Calculated properties

When an O atom (bonded to 3 In and 1 Ga; 3.83 Å from the defect) at an O vacancy holding two H (charge +2; as one H on metal and a hydroxyl; the missing O was bonded to 1 In and 2 Zn; nearest metals Zn at 1.9 Å, Zn at 2.0 Å, In at 2.1 Å, In at 3.3 Å and Ga at 3.4 Å) in In-Ga-Zn oxide (amorphous, 3:1:2 metal atomic ratio) is calculated with r²SCAN (remark: such values missed their lab check; a learned potential made the glass), the C_Q(¹⁷O) is -2.63 MHz and the asymmetry ηQ of the quadrupole coupling tensor is 0.86. We ran r²SCAN+rVV10 on the etch step F2(g) → F (on a further Si) + F (on the site's neighbour Ge and the site's own Si), with the surface's Ge-Si (the named bond) parted (the first reaction of F2 near the Si-Ge back bond of (*Ge)2(*GeF)SiF; Ge in place of three of the site's Si neighbours) on fluorine-passivated Si(100)-2×1 surface with one fluorine atom on each dimer atom (A_cell = 1.18 nm²) (remark: its k-points omit Γ, so the gap may be too wide) and found that its theoretical band gap of the thin slab before the reaction step, including surface states is 1.45 eV and its theoretical post-reaction thin-slab bandgap (products adsorbed, surface states included) is 1.11 eV. We ran PBEsol ΔSCF on r²SCAN+rVV10 geometries on a C atom (in C3H9Si; bonded to 3 H and Si; one of 3 alike) of reacted SiMe3Cl (split into C3H9FSi (with F from the slab, with no bond to the surface) and Cl (on Ga)) on GaN(10-10), with one F on each top Ga and one H on each top N (adsorption density 1.01 nm⁻²) (remark: its lab check passed, but had no case like this; other products may be lower) and found that its C 1s binding energy (referenced to the vacuum level of the adsorbate-free surface, calibrated to one measured line) is 289.89 eV. We ran r²SCAN on HSE06 geometries on Hg on Ge's site in diamond-cubic Ge [Fd-3m] (at the measured lattice, charge -1, spin 1/2, about Cs symmetry) (remark: probably depends on the cell's size; sensitive to the k-mesh) and found that its total spin population on the Ge atoms is 0.91 electrons and its total spin population on the Hg atoms is 0.09 electrons. When the Sn_{La} defect in hexagonal lanthanum sesquioxide [P-3m1] (charge -2, spin 1/2, about C1 symmetry, nucleus: La with 7 O at 2.34 to 3.05 Å, 3.67 Å from the atom with the most spin) is calculated with PBEsol on HSE06 geometries (remark: this charge is never the stable one), the site spin magnetisation (Voronoi-cell integration) is 0.056 electrons. When wurtzite GaN co-doped with Mg (12.5% of cation sites) and W (4.17% of cation sites) (zero stress, one Ga40Mg6W2N48 special quasirandom structure (SQS)) is calculated with r²SCAN+rVV10, the mean Born effective charge of Ga, ⊥ c is 2.68 e, the mean Z*zz of Ga (z ∥ c) is 2.80 e, the mean Born effective charge of Mg, ⊥ c is 1.88 e, the mean Z*zz of Mg (z ∥ c) is 2.07 e, the mean Born effective charge of W, ⊥ c is 3.30 e and the mean Z*zz of W (z ∥ c) is 4.26 e. We ran LAK on r²SCAN geometries on In2O3 (Ia-3) with I on 1.04% of the O sites (4.8×10²⁰ cm⁻³) (periodic array of neutral dopants, at the undoped r2SCAN lattice, no spin-orbit coupling) (remark: not checked against measurements) and found that its Fermi level position above the CBM (pristine host, same electron density, compensating jellium) is 0.814 eV. We ran harmonic transition-state theory on r²SCAN+rVV10//rev-vdW-DF2 on the reaction Co(Me-amd)2* → Co(Me-amd)* + Me-amd* on Si-terminated CoSi2(111) precovered with 8.1 Cl per nm² (1.49 nm² cell, Me-amd: N,N'-dimethylacetamidinate) (remark: the same calculation in rev-vdW-DF2 missed its lab check on clean surfaces' barriers; the surface itself rearranges; includes a transfer of charge that depends on the cell, and is probably overstated; the layer rearranges into a higher form than its reference, and a lower one may exist; only an estimate, as no saddle converged; may be too fast, as any rise to the separated fragments isn't counted; may be bound too weakly, as this method favours another spin) and found that its base-10 logarithm of the forward reaction rate constant in s⁻¹ at 200 °C is -22.8, its base-10 logarithm of the forward reaction rate constant in s⁻¹ at 300 °C is -17.0 and its base-10 logarithm of the forward reaction rate constant in s⁻¹ at 400 °C is -12.9.